| crystal | symmetry | case | functional | remark | result |
|---|---|---|---|---|---|
| NbRuO4 | Cmmm | - | r2SCAN meta-GGA | - | crystal density 6.375 g/cm3; average nearest-neighbor distance 2.000 angstrom; cell length a 6.508 angstrom; unit-cell edge length b 6.606 angstrom; lattice parameter c 3.126 angstrom; mean bond length between the Ru site and its 6 nearest neighbours 2.019 angstrom |
| Pt2Ir3Al5 | P4/mmm | - | HSE06 hybrid DFT | - | theoretical energy gap 0.00 eV |
| Cr2FeNi3 | P4/mmm | - | DFT-LDA | - | ΔH_f 0.00 eV atom⁻¹ |
| C4H20B4Cl2N2O6 | P-1 | at 3 GPa | DFT-LDA | doubtful | harmonic average of the effective mass of holes over crystal directions 5.081 m_e |